[PBE0-D3(BJ)] gas-phase reaction GaCl2Br → GaCl2 + Br: Ga-Br bond distance to the departing ligand in the reactant complex = 2.243 Å, summed Wiberg-Mayer bond order to the departing ligand = 1.06, relaxed stretching force constant of the bond being broken = 229 N/m, Q_Bader(L), L = leaving ligand, reactant geometry = -0.46 e, ΔE_elec for dissociation into unrelaxed fragments = 359 kJ mol⁻¹